{"formula": "Sn5Se4", "sg": "P21/c", "xc": "r2SCAN+rVV10", "E(VB) − E(VB−1) [eV]": 0.35}
{"formula": "rhombohedral RbKLiAlF6", "sg": "R-3m", "xc": "r2SCAN meta-GGA", "density of states effective mass for electrons [m0]": 0.54, "electron effective density of states (Nc) at room temperature [cm⁻³]": 9.9e+18, "energy separation between the two lowest conduction bands [eV]": 1.77, "m_h* [m0]": 10, "density of states effective mass of holes [m0]": 7.2, "effective density of states at the valence band edge at room temperature [cm⁻³]": 4.9e+20}
{"formula": "monoclinic Tl2Cr2TiSe6 (thallium chromium titanium selenide)", "sg": "C2/m", "xc": "r2SCAN+rVV10", "local magnetic moment on Cr [Bohr magnetons]": 2.90, "local magnetic moment on Ti [Bohr magnetons]": 0.10}
{"formula": "SrCa", "sg": "Pmma", "xc": "r2SCAN meta-GGA", "ΔE_f [eV atom⁻¹]": 0.0}
{"formula": "monoclinic CsMgSbS3", "sg": "P21/m", "xc": "r2SCAN+rVV10", "ΔE_f [eV atom⁻¹]": -1.1}
{"formula": "tetragonal Rb2TiCl5F", "sg": "I4mm", "xc": "r2SCAN+rVV10", "electron band mass [m0]": 3.20}
{"formula": "Na2Y2NpS6", "sg": "C2/m", "xc": "r2SCAN+rVV10", "Np–S nearest-neighbor distance [Å]": 2.68, "Y–S nearest-neighbor distance [Å]": 2.73, "Na–S nearest-neighbor distance [Å]": 2.89}
{"formula": "monoclinic boron carbide", "sg": "Cm", "xc": "HSE06 hybrid DFT", "computed lowest direct bandgap [eV]": 4.15, "computed E_g^SOC [eV]": 3.80, "measured": "B4C (R-3m): band gap 2.09 eV (boron carbide, exact stoichiometry not stated; later revised value); B4C (icosahedral, R-3m): band gap 2.0 eV"}
{"formula": "tetragonal intermetallic Sr2Pt4GaAl3", "sg": "P-4m2", "xc": "r2SCAN meta-GGA", "rigidity modulus [GPa]": 20.3, "elastic modulus (E) [GPa]": 57.2, "transverse contraction ratio": 0.41, "density [g/cm^3]": 9.31, "bulk modulus of elasticity [GPa]": 105, "universal elastic anisotropy index": 5.0}
{"formula": "C10H9Cl2HgN3", "sg": "P-1", "xc": "r2SCAN+rVV10", "ΔE_f [eV atom⁻¹]": -0.1}
{"formula": "triclinic IrSi3P2", "sg": "P1", "xc": "r2SCAN meta-GGA", "E(VB) − E(VB−1) [eV]": 0.52}
{"formula": "Ca2Pd3GeSi4", "sg": "P-4m2", "xc": "r2SCAN meta-GGA", "ΔE_f [eV atom⁻¹]": -0.6}
{"formula": "tetragonal Sc2NiGe2 (scandium nickel germanide)", "sg": "P4/mbm", "xc": "r2SCAN meta-GGA", "plasma frequency [eV]": 2.24, "root mean square (RMS) electron velocity on the Fermi surface [×10⁵ m/s]": 2.62, "bulk resistivity × electron mean free path [×10⁻¹⁶ Ω m²]": 27.5, "minimum plasma frequency [eV]": 2.09, "maximum plasma frequency [eV]": 2.50, "figure of merit ρλ along the optimal transport axis [×10⁻¹⁶ Ω m²]": 22.1}
{"formula": "hexagonal intermetallic Sc3PdCu2In3", "sg": "P-62m", "xc": "r2SCAN meta-GGA", "electric field gradient V_zz at Sc [×10²¹ V/m²]": -0.30, "EFG asymmetry (Sc)": 0.72, "Sc quadrupolar coupling constant C_Q (absolute value) [MHz]": 1.57, "highest ν_NQR(Sc) [MHz]": 0.318, "electric field gradient V_zz at Pd [×10²¹ V/m²]": 6.33, "EFG asymmetry (Pd)": 0.00}
{"formula": "tetragonal intermetallic Ir8Pd", "sg": "I4/mmm", "xc": "r2SCAN meta-GGA", "plasma frequency [eV]": 6.67, "root mean square (RMS) electron velocity on the Fermi surface [×10⁵ m/s]": 5.04, "bulk resistivity × electron mean free path [×10⁻¹⁶ Ω m²]": 5.96, "minimum plasma frequency [eV]": 6.59, "maximum plasma frequency [eV]": 6.83, "figure of merit ρλ along the optimal transport axis [×10⁻¹⁶ Ω m²]": 5.61}
{"formula": "tetragonal ThCo2Si2 (thorium cobalt silicide)", "sg": "I4/mmm", "xc": "r2SCAN meta-GGA", "elastic constant C11 [GPa]": 276, "elastic constant C12 [GPa]": 90.0, "elastic constant C13 [GPa]": 110, "elastic constant C33 [GPa]": 242, "elastic constant C44 [GPa]": 106, "elastic constant C66 [GPa]": 93.6}
{"formula": "trigonal Cs3NdAs2O6", "sg": "P-3m1", "xc": "r2SCAN meta-GGA", "electron band mass [m0]": 1.60}
{"formula": "orthorhombic intermetallic Y2Sn5", "sg": "Pmmn", "xc": "r2SCAN meta-GGA", "plasma frequency [eV]": 4.52, "root mean square (RMS) electron velocity on the Fermi surface [×10⁵ m/s]": 7.35, "bulk resistivity × electron mean free path [×10⁻¹⁶ Ω m²]": 19.2, "minimum plasma frequency [eV]": 2.38, "maximum plasma frequency [eV]": 5.63, "figure of merit ρλ along the optimal transport axis [×10⁻¹⁶ Ω m²]": 12.7}
{"formula": "alpha-hafnium oxide phosphate", "xc": "r2SCAN meta-GGA", "b-axis hole mass m_h,b [m0]": 1.8, "m* of holes at 6° from the a-axis [m0]": 9.8, "hole eff. mass (6° from ab-plane normal) [m0]": 18}
{"formula": "hexagonal intermetallic CaSc3", "sg": "P-6m2", "xc": "r2SCAN meta-GGA", "V/N [Å³ per atom]": 28}
{"formula": "NpOCl3", "sg": "P42/mnm", "xc": "r2SCAN+rVV10 shifted to the HSE06 gap", "static refractive index n(0)": 2.00, "ε_∞": 4.00, "refractive index n (λ = 589 nm)": 2.09, "birefringence in the long-wavelength limit": 0.002, "double refraction for 589 nm light": 0.008, "direct optical absorption onset E_onset at 1 μm⁻¹ [eV]": 2.70}
{"formula": "cubic TiVF6 (titanium vanadium fluoride)", "sg": "Fm-3m", "xc": "r2SCAN+U", "rigidity modulus [GPa]": 42.8, "elastic modulus (E) [GPa]": 111, "transverse contraction ratio": 0.30, "density [g/cm^3]": 2.95, "bulk modulus of elasticity [GPa]": 92.3, "universal elastic anisotropy index": 5.0}
{"formula": "ZnTaO3F", "sg": "P-1", "xc": "r2SCAN meta-GGA", "average Bader charge of Zn [e]": 1.43, "average Bader charge of Ta [e]": 3.01, "average Bader charge of O [e]": -1.22, "average Bader charge of F [e]": -0.78}
{"formula": "hexagonal Mg3Ir3Cu2B (magnesium iridium copper boride)", "sg": "P-62m", "xc": "r2SCAN meta-GGA", "ΔE_f [eV atom⁻¹]": -0.3}
{"formula": "monoclinic yttrium oxyorthogermanate", "sg": "C2/c", "xc": "r2SCAN meta-GGA", "rigidity modulus [GPa]": 53.1, "elastic modulus (E) [GPa]": 132, "transverse contraction ratio": 0.24, "density [g/cm^3]": 4.86, "bulk modulus of elasticity [GPa]": 79.0, "universal elastic anisotropy index": 0.91, "measured": "Y2GeO5 (phase not stated): density 4.83 g/cm³"}
{"formula": "Ba5SrPd4", "sg": "C2/m", "xc": "r2SCAN meta-GGA", "plasma frequency [eV]": 2.00, "root mean square (RMS) electron velocity on the Fermi surface [×10⁵ m/s]": 3.62, "bulk resistivity × electron mean free path [×10⁻¹⁶ Ω m²]": 47.8, "minimum plasma frequency [eV]": 1.96, "maximum plasma frequency [eV]": 2.04, "figure of merit ρλ along the optimal transport axis [×10⁻¹⁶ Ω m²]": 46.7}
{"formula": "orthorhombic Y2(CN2)NCl", "sg": "Cmmm", "xc": "r2SCAN meta-GGA", "density of states effective mass for electrons [m0]": 0.80, "electron effective density of states (Nc) at room temperature [cm⁻³]": 1.8e+19, "energy separation between the two lowest conduction bands [eV]": 0.78, "m_h* [m0]": 1.4, "density of states effective mass of holes [m0]": 1.8, "effective density of states at the valence band edge at room temperature [cm⁻³]": 6.2e+19}
{"formula": "tetragonal RbLi2F3 (rubidium lithium fluoride)", "sg": "I4/mmm", "xc": "r2SCAN meta-GGA", "average volume of rubidium atoms by Bader partitioning [Å³]": 22.1, "average volume of lithium atoms by Bader partitioning [Å³]": 3.0, "average volume of fluorine atoms by Bader partitioning [Å³]": 14.9}
{"formula": "orthorhombic NbCoP2 (niobium cobalt phosphide)", "sg": "Pnma", "xc": "r2SCAN meta-GGA", "Co quadrupolar coupling constant C_Q (absolute value) [MHz]": 14.4, "highest ν_NQR(Co) [MHz]": 3.08}
{"formula": "monoclinic TlRhO2 (thallium rhodium oxide)", "sg": "P21/m", "xc": "r2SCAN+rVV10", "V/N [Å³ per atom]": 15}
{"formula": "LaRhP", "sg": "I41md", "xc": "r2SCAN meta-GGA", "electric field gradient V_zz at La [×10²¹ V/m²]": 2.92, "EFG asymmetry (La)": 0.77, "La quadrupolar coupling constant C_Q (absolute value) [MHz]": 14.6, "highest ν_NQR(La) [MHz]": 2.92, "electric field gradient V_zz at Rh [×10²¹ V/m²]": 15.1, "EFG asymmetry (Rh)": 0.12}
{"formula": "trigonal Cs2KBr3 (cesium potassium bromide)", "sg": "P-3m1", "xc": "r2SCAN+rVV10", "m* of holes parallel to the (001) plane [m0]": 5.2, "effective mass of holes in the c direction [m0]": 5.2}